First-principles data

amorphous In-Zn mixed oxide with a molar In-to-Zn ratio of 1:2, Zn atom (bonded to 4 O at 1.95 to 1.96 Å), melt-quench model no. 3, without defects | r2SCAN (remark: such values missed their lab check; a learned potential made the glass) | C_Q(⁶⁷Zn): 24.8 MHz | asymmetry parameter η of the electric field gradient tensor: 0.24
amorphous In-Ga-Zn-O (In:Ga:Zn = 1:3:6), Zn atom (with a share of the trapped electrons; neighbours O at 1.94, 1.94 and 2.37 Å; nearest metal Ga at 2.36 Å; 1.82 Å from the defect) at an O vacancy with one H 4.0 Å away (charge -1; as H on metal; the missing O was bonded to 2 Ga and 2 Zn; the metals nearest to the vacant site are Ga at 1.3 Å, Zn at 1.8 Å, Zn at 2.0 Å, Zn at 3.1 Å and Ga at 3.6 Å) | r2SCAN (remark: such values missed their lab check; a learned potential made the glass; metals trap two of the electrons, and in HSE06 such forms are almost never as stable as charge +1; includes a lasting rearrangement of the glass) | C_Q(⁶⁷Zn): 39.0 MHz | asymmetry parameter η of the electric field gradient tensor: 0.63
amorphous Ga-Zn mixed oxide with a molar Ga-to-Zn ratio of 1:2, Zn atom (bonded to 4 O; 2.65 Å from the defect) at interstitial H (charge -1; as a hydroxyl; nearest metals Zn at 2.2 Å, Zn at 2.4 Å, Zn at 2.5 Å, Zn at 2.6 Å and Zn at 2.7 Å) | HSE06 on r2SCAN geometries (remark: such values missed their lab check; a learned potential made the glass; metals trap two of the electrons, and in HSE06 such forms are almost never as stable as charge +1; includes a lasting rearrangement of the glass) | C_Q(⁶⁷Zn): 18.4 MHz
amorphous In-Zn oxide (In:Zn = 1:1), Zn atom (bonded to 5 O; 3.34 Å from the defect) at interstitial H (charge -1; as a hydroxyl; nearest metals Zn at 2.3 Å, Zn at 2.5 Å, In at 2.8 Å, Zn at 3.3 Å and In at 3.3 Å) | LAK on r2SCAN geometries (remark: such values missed their lab check; a learned potential made the glass; it may ionize in a larger cell; metals trap two of the electrons, and in HSE06 such forms are almost never as stable as charge +1) | C_Q(⁶⁷Zn): 19.6 MHz
amorphous Ga-Zn oxide (Ga:Zn = 1:5), Zn atom (bonded to 4 O; 3.25 Å from the defect) at an O vacancy holding one H (charge +1; as H on metal; the missing O was bonded to 1 Ga and 2 Zn; nearest metals Ga at 1.7 Å, Zn at 1.9 Å, Zn at 2.1 Å, Ga at 3.2 Å and Zn at 3.2 Å) | r2SCAN (remark: such values missed their lab check; a learned potential made the glass) | C_Q(⁶⁷Zn): 47.0 MHz | asymmetry parameter η of the electric field gradient tensor: 0.27
amorphous In-Zn mixed oxide with a molar In-to-Zn ratio of 1:5, Zn atom (bonded to 4 O; 1.92 Å from the defect) at an O vacancy (charge +2; the missing O was bonded to 4 Zn; nearest metals Zn at 1.9 Å, Zn at 2.2 Å, Zn at 2.5 Å, Zn at 2.5 Å and Zn at 3.3 Å) | LAK on r2SCAN geometries (remark: such values missed their lab check; a learned potential made the glass) | C_Q(⁶⁷Zn): -17.6 MHz
amorphous In-Zn mixed oxide with a molar In-to-Zn ratio of 1:3, Zn atom (bonded to 4 O at 1.93 to 2.10 Å), melt-quench model no. 7, without defects | HSE06 on r2SCAN geometries (remark: such values missed their lab check; a learned potential made the glass) | C_Q(⁶⁷Zn): -23.7 MHz
amorphous In-Ga-Zn-O (In:Ga:Zn = 2:1:3), Zn atom (bonded to 4 O; 3.74 Å from the defect) at interstitial H (charge +1; as a hydroxyl; nearest metals Zn at 2.2 Å, Zn at 2.4 Å, Zn at 2.4 Å, Zn at 2.5 Å and Zn at 3.2 Å) | HSE06 on r2SCAN geometries (remark: such values missed their lab check; a learned potential made the glass; includes a lasting rearrangement of the glass) | C_Q(⁶⁷Zn): 17.4 MHz
amorphous Ga-Zn oxide (Ga:Zn = 1:1), Zn atom (bonded to 4 O; 3.53 Å from the defect) (the lower in coupling of 2 such) at an O vacancy holding one H (charge -1; as H on metal; the missing O was bonded to 2 Ga and 1 Zn; nearest metals Ga at 1.7 Å, Ga at 2.0 Å, Zn at 2.2 Å, Ga at 3.6 Å and Ga at 3.6 Å) | LAK on r2SCAN geometries (remark: such values missed their lab check; a learned potential made the glass; metals trap two of the electrons) | C_Q(⁶⁷Zn): 9.9 MHz
amorphous In-Ga-Zn-O (In:Ga:Zn = 5:1:6), Zn atom (bonded to 5 O; to 4 O without the defect; 3.49 Å from the defect) at an O vacancy holding one H (charge -1; as H on metal; the missing O was bonded to 1 In, 1 Ga and 2 Zn; nearest metals Ga at 1.5 Å, Zn at 1.9 Å, In at 2.0 Å, Zn at 2.7 Å and Zn at 2.8 Å) | LAK on r2SCAN geometries (remark: such values missed their lab check; a learned potential made the glass; it may ionize in a larger cell; metals trap two of the electrons, and in HSE06 such forms are almost never as stable as charge +1) | C_Q(⁶⁷Zn): 15.8 MHz
amorphous In-Zn oxide (In:Zn = 2:1), Zn atom (bonded to 5 O at 1.95 to 2.36 Å), defect-free, quenched sample 5 | r2SCAN (remark: such values missed their lab check; a learned potential made the glass) | C_Q(⁶⁷Zn): -15.9 MHz | asymmetry parameter η of the electric field gradient tensor: 0.67
amorphous Ga-Zn oxide (Ga:Zn = 2:1), Zn atom (bonded to 4 O; 3.25 Å from the defect) at interstitial H (charge -1; as a hydroxyl; nearest metals Zn at 2.4 Å, Ga at 2.4 Å, Ga at 2.4 Å, Zn at 2.5 Å and Ga at 2.6 Å) | HSE06 on r2SCAN geometries (remark: such values missed their lab check; a learned potential made the glass; metals trap two of the electrons; includes a lasting rearrangement of the glass) | C_Q(⁶⁷Zn): -28.3 MHz
a-InGaZnO4 (low density, 5.53 g/cc), Zn atom (bonded to 5 O; 3.67 Å from the defect) at interstitial H (charge +1; as a hydroxyl; nearest metals Ga at 2.3 Å, Zn at 2.4 Å, Zn at 2.5 Å, Zn at 2.5 Å and Ga at 2.9 Å) | HSE06 on r2SCAN geometries (remark: such values missed their lab check; a learned potential made the glass) | C_Q(⁶⁷Zn): -28.0 MHz